monoclinic (P21/c) HfO2 with Ca on 3.12% of the cation sites and compensating vacancies on 1.56% of the O sites, clamped to the polar phase's (001) plane at +2% biaxial strain, in its own lowest orientation, one quasi-random Hf31CaO63 cell
functional: r2SCAN+rVV10
calculated density: 9.884 g/cm³
effective polar optical phonon frequency: 344 cm-1